{"formula": "Mo2O12TeW", "sg": "P4, No. 75", "xc": "DFT-r2SCAN", "remark": "doubtful: the cell and its end members may not have kept one structure", "formation energy referenced to the P4cc phases of WMoO6 and TeMoO6 [meV atom⁻¹]": 9.470}